First-principles data

Calculations on W<sub>2</sub>MoSi (P4<sub>2</sub>/mmc) with PET-OMAD-S (machine-learned potential) yield a B<sub>0</sub> of 263 GPa.